DFT results

## gaseous Hf(OMe)3(OSiMe3)⁻, doublet, anion of: trimethoxo(trimethylsiloxo)hafnium
ωB97X-D3(BJ) results
remark: the ion is at best metastable
zero-point energy: 6.474 eV

## gaseous WCl5(thf)⁻, triplet, anion of: pentachloro(tetrahydrofuran)tungsten
ωB97X-D3(BJ) results
zero-point energy: 3.438 eV

## gaseous MnCp(CO)(NH3)⁺, sextet, cation of: ammine(carbonyl)(cyclopentadienyl)manganese
ωB97X-D3(BJ) results
remark: a ground state's spin is unsure
zero-point energy: 3.510 eV

## gaseous CrCpF, name: (cyclopentadienyl)fluorochromium
ωB97X-D3(BJ) results
zero-point energy: 2.328 eV

## gaseous Sc(vinyl)3⁺, doublet, rearranged, cation of: trivinylscandium
ωB97X-D3(BJ) results
zero-point energy: 3.486 eV

## gaseous Ti(NEt2)4, name: tetrakis(diethylamido)titanium
ωB97X-D3(BJ) results
zero-point energy: 15.224 eV

## gaseous MgCpPh, name: (cyclopentadienyl)(phenyl)magnesium
ωB97X-D3(BJ) results
zero-point energy: 4.771 eV

## gaseous Nb(tBu)Cl4⁻, doublet, anion of: (tert-butyl)tetrachloroniobium
ωB97X-D3(BJ) results
zero-point energy: 3.426 eV

## gaseous P(NH2)(NHtBu)2⁺, doublet, cation of: aminobis(tert-butylamino)phosphine
ωB97X-D3(BJ) results
zero-point energy: 8.374 eV

## gaseous TiF4(CO)⁻, doublet, in loosely held pieces, anion of: carbonyltetrafluorotitanium
ωB97X-D3(BJ) results
zero-point energy: 0.361 eV
lowest harmonic frequency: 19 1/cm
maximum harmonic vibrational wavenumber: 2227 1/cm

## gaseous Sn(OEt)4, name: tetraethoxotin
ωB97X-D3(BJ) results
zero-point energy: 7.698 eV

## gaseous GaCpMe2⁻, doublet, anion of: (cyclopentadienyl)dimethylgallium
ωB97X-D3(BJ) results
zero-point energy: 4.163 eV

## gaseous ScCl2(NHtBu), name: (tert-butylamido)dichloroscandium
ωB97X-D3(BJ) results
zero-point energy: 3.833 eV

## gaseous PtCl2(cod)⁻, doublet, anion of: dichloro(1,5-cyclooctadiene)platinum
ωB97X-D3(BJ) results
zero-point energy: 5.034 eV

## gaseous Fe(CO)3(NCMe)⁻, doublet, rearranged, anion of: (acetonitrile)tricarbonyliron
ωB97X-D3(BJ) results
zero-point energy: 1.939 eV

## gaseous PtF(acac)⁻, doublet, anion of: (acetylacetonato)fluoroplatinum
ωB97X-D3(BJ) results
zero-point energy: 3.102 eV

## gaseous Pt(CO)2(thf)⁻, doublet, in loosely held pieces, anion of: dicarbonyl(tetrahydrofuran)platinum
ωB97X-D3(BJ) results
zero-point energy: 3.633 eV